DFT results

At the HSE06+D3(BJ) level, V_S + N near the interface of amorphous Al2O3 on single-layer MoS2 (d = 1.5 Å from interface 1 into ML MoS2) (remark: one site in one model; not checked against measurements) shows a passivation reaction energy (negative if exothermic) exchanging atoms with N2 molecules (Fermi level at mid-gap of monolayer MoS2) of -1.20 eV and a passivation reaction energy (negative if exothermic) from NH3, releasing 3/2 H2 (Fermi level at mid-gap of monolayer MoS2) of -0.09 eV.